Computed values

When Co2SbAsS2 (space group P21) (+1% uniaxial strain along [001]) is calculated with r²SCAN, the minimum optical phonon frequency ω_min at the Γ point (imaginary modes negative) is 128.1 cm^-1.

We ran GGA-PBEsol on Zr₆C₅ (space group C2/m) and found that its minimum optical phonon frequency ω_min at the Γ point (imaginary modes negative) is 185.1 cm^-1, its dimensionless electron–phonon coupling λ_el-ph is 0.249 and its electronic MFP λ_e (T = 300 K) is 11.51 nm.

When CoNi₂ (space group I4/mmm) is calculated with r²SCAN, the minimum optical phonon frequency ω_min at the Γ point (imaginary modes negative) is 184.1 cm^-1.

When LiTlGeF₆ (space group P312) is calculated with HSE, the minimum optical phonon frequency ω_min at the Γ point (imaginary modes negative) is 45.90 cm^-1.